First-principles data

Q: What does PBEsol on HSE06 geometries give for substitutional carbon paired with interstitial chromium (C(Si)–Cr(i)) in diamond cubic silicon (space group No. 227) (charge 0, spin 2, about Cs symmetry, nucleus: Si with 1 C at 1.91 Å and 3 Si at 2.37 to 2.42 Å, 3.8 Å from the atom with the most spin) (remark: the isotropic part lacks core polarization)?
A: The isotropic ²⁹Si hyperfine coupling a is -10.9 MHz and the axial ²⁹Si hyperfine coupling b (A∥ = a + 2b) is -0.70 MHz.